Calculated properties

Compound  Space group  Case  Method  Remark  Computed Eg [eV]  measured
Pd3PtAl3Ge  R3  +1.6% biaxial strain in the (0001) plane  DFT-PBEsol  -  0.00  -
NbHfSnPbO6  F-43m, No. 216  -  WC  -  0.00  -
CuAgLa  P-6m2, No. 187  [1-100]–[11-20] shear strain: +0.75%  DFT-PBE  -  0.00  -
Ba3ZrSn2O9  Pmmm  on the lattice of Pb3ZrSn2O9  HSE06@PBE  -  3.51  -
Al2WMoN4  P3m1, No. 156  uniaxially strained by +1.5% along [0001], zero transverse strain  DFT-PBEsol  -  0.00  -
TiCa3CAs2  P-6m2, No. 187  at a pressure of 1 GPa  DFT-PBEsol  not the ground state  0.00  -
SnCu2Co  P-6m2, No. 187  -  rSCAN  not the ground state  0.00  -
AlIn3As4  Pm, No. 6  -  HSE06@PBE  -  0.81  -
GaAl5PSb4As  Pm  -  HSE06@PBE  -  1.06  -
h-ScN  P63/mmc  -1% uniaxial strain along [0001]  PBEsol0  -  2.07  unstrained ScN (Fm-3m): band gap 0.9 eV
GeO  Pbcm, No. 57  -  HSE06@PBE  -  3.17  -
Au2Cs2Br5Cl  Fmm2, No. 42  (001)-plane biaxial strain: +3%  DFT (r2SCAN)  -  1.08  -
Al2ScYN4  Pmm2, No. 25  (100)-plane biaxial strain: -0.75%  LAK  -  1.47  -
Zn2CaSi2  Imm2, No. 44  -  DFT-PBE  -  0.00  -
In3PAsSb  Imm2, No. 44  (100)-plane biaxial strain: +1.5%  RPBE+D3  -  0.00  -
ZrHfIn4Si2O14  Cm, No. 8  -  HSEsol  -  4.55  -